DFT results

Calculations on gaseous InMe(OMe)2 (name: dimethoxo(methyl)indium) with r²SCAN-D4//ωB97X-D3(BJ) (remark: not checked against measurements; an electronic state is unsure) yield an IE_v of 8.69 eV.
With PBEsol (partly with r²SCAN force constants) + T-matrix and Boltzmann transport, we obtain for an As dopant on an O site (AsO) in alpha-Al2O3 in R-3c, no. 167 (charge state +5, off-site As (interstitial–vacancy-like), free-carrier scattering neglected, defect concentration 1×10²⁰ cm⁻³, 300 K, RTA) (remark: the same calculation in r2SCAN missed its lab check on dopants that give free carriers; the defect's scattering is probably a little low; rough, as an atom is too loosely held to be harmonic) a frequency below which phonons carry 50% of the heat of 4.6 THz and a phonon mean free path at 50% cumulative thermal conductivity of 23 nm.
Calculations on 1,2,4-triazole adsorbed on methylated amorphous SiO2 as a model for SiOCH, with 2.8 Si–CH3 nm⁻² and 1.4 OH nm⁻² (1.45 nm² supercell) with ωB97M-V//r²SCAN+rVV10 (remark: not checked against measurements; one patch of a glass that a learned potential made; the slab may have a lower form) yield an energy of molecular adsorption, with negative values meaning bound of -0.99 eV.
With HSE06, we obtain for wurtzite AlN co-doped with Ca (12.5% of cation sites) and Ti (12.5% of cation sites) (0 GPa, Al36Ca6Ti6N48 quasirandom supercell, single configuration) (remark: the same calculation in r2SCAN+rVV10 missed its lab check) an ε_xx^∞ (x ⊥ c) of 4.70 and a high-frequency dielectric constant parallel to the c axis of 4.91.